Calculated properties

Mg segregant at the Σ11 (113)[1-10] STGB in fcc Al, A = 0.93 nm² per solute by r²SCAN (remark: this method missed its lab check) => segregation energy from a substitutional site in bulk Al (negative if bound) (most stable site) -0.13 eV